Computed values

ordered Sn0.25Si0.75 in P3m1 by PET-OMAD-S (machine-learned potential) => average volume per atom 23 Å3/atom
Nb2IrCo in P4/mmm by vdW-DF-cx (remark: doubtful: it includes the strain energy of another functional's geometry) => formation energy -0.3 eV per atom
ordered TiSi0.5Ge0.5 in Pmmm by r2SCAN (remark: doubtful) => DOS at the Fermi level 0.498 states/eV per atom
NiAs-type PtSn by PBEsol (remark: without LO-TO splitting) => highest Γ-point phonon frequency 191 cm^-1
Na3Cl2I in P-3m1 by PBE => lowest zone-center optical phonon frequency (negative if imaginary) 57.52 cm^-1, one-third of the trace of the high-frequency dielectric tensor 2.836
HfPtS4 in P2/m, -0.75% biaxial strain in the (100) plane by PET-MAD-S 1.6+D3(BJ) (machine-learned potential) => strain energy Es 0.946 meV per atom, average of the two in-plane principal stresses (tension taken as positive) -0.997 GPa
InGa3Te4 in P3m1 by PET-OMAD-S+D3(BJ) (machine-learned potential) => average volume per atom 29 Å3/atom
CdHgZnTe3 in Imm2 by PBEsol (remark: doubtful: the gap is so narrow that the bands may be inverted) => CBM effective mass 0.02 m₀
LiPbBr3 in Pm-3m by SevenNet-l3i5 (machine-learned potential) => average volume per atom 42 Å3/atom
ordered MoSe1.5S0.5, 2D slab by Stillinger-Weber (force field) (remark: without LO-TO splitting) => highest Γ-point phonon frequency 468 cm^-1
Bi2Se3 (bismuth selenide) in R-3m by r2SCAN => theoretical density 7.874 g/cm3, mean nearest-neighbour distance 2.905 Å, unit-cell edge length a 4.143 Å, length of lattice vector c 27.87 Å, mean distance between the selenium site and the 6 closest atoms 2.935 Å; vs expt.: density 7.51 g/cm³ (tetradymite), a = 4.14, c = 28.6 Å (Sb2Te3 type)
Ga5AlN6 in Cm, -1.5% biaxial strain in the (001) plane by PET-OMAD-S+D3(BJ) (machine-learned potential) => average volume per atom 11 Å3/atom